First-principles data

Q: What does r²SCAN+rVV10 give for ScBN2 in Cmm2?
A: The N(E) within ~0.2 eV of EF is 0.187 states/eV per atom and the avg. Fermi velocity vF is 3.003 10⁵ m/s.

Task: estimate the DFT (PBEsol) result for B2 TiRu in #221.
Answer: N(E) within ~0.2 eV of EF 0.267 states/eV per atom, avg. Fermi velocity vF 6.651 10⁵ m/s, modulus of rigidity (Hill average) 117.1 GPa, VRH Young's modulus 301.2 GPa, elastic stiffness constant C11 451.2 GPa and elastic stiffness constant C12 126.4 GPa

Q: What does DFT (PBE) give for SnPbO₂Se in #107 (external pressure of 9 GPa)?
A: The N(E) within ~0.2 eV of EF is 0.295 states/eV per atom.

Q: What does DFT (PBEsol) give for shandite-type Ni3Sn2S2 in R-3m?
A: The N(E) within ~0.2 eV of EF is 0.506 states/eV per atom.

Task: estimate the r²SCAN+rVV10 result for ZnAu in #166.
Answer: N(E) within ~0.2 eV of EF 0.290 states/eV per atom and avg. Fermi velocity vF 11.47 10⁵ m/s

Q: What does DFT (PBE) give for CuNaClI in #123?
A: The N(E) within ~0.2 eV of EF is 0.131 states/eV per atom.

Q: What does optB88-vdW give for TaP in Fm-3m?
A: The N(E) within ~0.2 eV of EF is 0.700 states/eV per atom and the avg. Fermi velocity vF is 7.288 10⁵ m/s.

Task: estimate the DFT (PBE) result for bcc V (external pressure of 5 GPa).
Answer: N(E) within ~0.2 eV of EF 1.737 states/eV per atom and avg. Fermi velocity vF 4.029 10⁵ m/s

Q: What does optB88-vdW give for Ni₂GeSi in #31 ((010) biaxial strain, ε = -2%)?
A: The N(E) within ~0.2 eV of EF is 0.307 states/eV per atom.

Q: What does TPSS give for Hg₂AsBr in #156?
A: The N(E) within ~0.2 eV of EF is 0.292 states/eV per atom and the avg. Fermi velocity vF is 6.396 10⁵ m/s.

Task: estimate the PBE+D3(BJ) result for PtNbS₄ in #10.
Answer: N(E) within ~0.2 eV of EF 0.615 states/eV per atom

Q: What does DFT (r2SCAN) give for Pb₂NaS₆I in #225?
A: The N(E) within ~0.2 eV of EF is 0.733 states/eV per atom.